HSE06+SOC gives holes in Ba3BiN (space group P63/mmc) a highest power factor over relaxation time (300 K) of 3.5 ×10¹⁰ W/(m K² s), a highest power factor over relaxation time (600 K) of 9.5 ×10¹⁰ W/(m K² s) and a highest power factor over relaxation time (900 K) of 18 ×10¹⁰ W/(m K² s).
r²SCAN predicts that SrCa2S3 (space group Immm) (at 300 K) has a frequency below which heat is carried (50%) of 74 cm-1 and a frequency below which heat is carried (90%) of 168 cm-1.
r²SCAN gives TlBa2SbO6 (space group Fm-3m) a nearest neighbours (Sb–O) of 1.99 Å, a nearest neighbours (Tl–O) of 2.22 Å and a nearest neighbours (Ba–O) of 2.98 Å.
r2SCAN+rVV10 predicts that LaCuTe2 (space group P21/c) (at 300 K) has a frequency below which heat is carried in 100 nm grains (50%) of 35 cm-1 and a frequency below which heat is carried in 100 nm grains (90%) of 94 cm-1.
PBEsol+SOC gives Sc3SnB (space group Pm-3m) a phonon energy below which half of the resistivity at 77 K lies of 20 meV.
r2SCAN+rVV10 predicts that SrCa2Bi2 (space group P-3m1) (at 600 K) has a frequency below which heat is carried (50%) of 29 cm-1 and a frequency below which heat is carried (90%) of 66 cm-1.
r²SCAN gives Sr2ZnS3 (space group Pnma) a rms displacement along one axis at 298 K (Sr) of 0.100 Å, a rms displacement along one axis at 298 K (Zn) of 0.099 Å and a rms displacement along one axis at 298 K (S) of 0.095 Å.
r²SCAN predicts that SrCaAl4O8 (space group Imm2) has an isochoric specific heat at 298 K of 0.663 J/(g K).
r²SCAN gives Ca3Si2O6(OH)2·2H2O (space group Cc) (remark: signs depend on the cell's orientation) a piezoelectric stress coefficient (e11) of -0.28 C/m², a piezoelectric stress coefficient (e12) of 0.21 C/m², a piezoelectric stress coefficient (e13) of -0.35 C/m², a piezoelectric stress coefficient (e15) of -0.42 C/m², a piezoelectric stress coefficient (e24) of -0.23 C/m² and a piezoelectric stress coefficient (e26) of 0.23 C/m².
r²SCAN gives BaAlH5 (space group Pna21) a nearest neighbours (Al–H) of 1.69 Å and a nearest neighbours (Ba–H) of 2.65 Å.
r²SCAN predicts that BaPtV2O8 (space group P-3) (at 300 K) has a cubic forces at classical thermal displacements percent of harmonic of 15, a four phonon percent of heat carrying phonons scattering of 14 and a tunnelling percent of conductivity of 11.
r2SCAN+rVV10 predicts that Rb3CeAc2S6 (space group C2/m) has a mean phonon frequency (Rb) of 79 cm-1, a mean phonon frequency (Ce) of 111 cm-1, a mean phonon frequency (Ac) of 86 cm-1 and a mean phonon frequency (S) of 194 cm-1.
r2SCAN+rVV10 predicts that AgCuSb2Se4 (space group C2) has a mean on site force constant (Ag) of 47 N/m, a mean on site force constant (Cu) of 55 N/m, a mean on site force constant (Sb) of 90 N/m and a mean on site force constant (Se) of 90 N/m.
r2SCAN+rVV10 and r2SCAN gives MgCd4Se5 (space group I-4) an elastic constant (C11) of 69.2 GPa, an elastic constant (C12) of 42.8 GPa, an elastic constant (C13) of 47.9 GPa, an elastic constant (C33) of 64.3 GPa, an elastic constant (C44) of 22.1 GPa and an elastic constant (C66) of 17.1 GPa.
r²SCAN predicts that Ag2GaAlS4 (space group I-4) has an electronic permittivity of 5.72, an ionic permittivity of 2.57, a refractive index of 2.39, a birefringence of 0.069, a reflectance below the gap of 0.168 and an electronic polarisability of 24.9 Å³ per formula unit.
r2SCAN+U predicts that BiCoTeO6 (space group P-31c) has a mean phonon frequency (Bi) of 93 cm-1, a mean phonon frequency (Co) of 343 cm-1, a mean phonon frequency (Te) of 256 cm-1 and a mean phonon frequency (O) of 463 cm-1.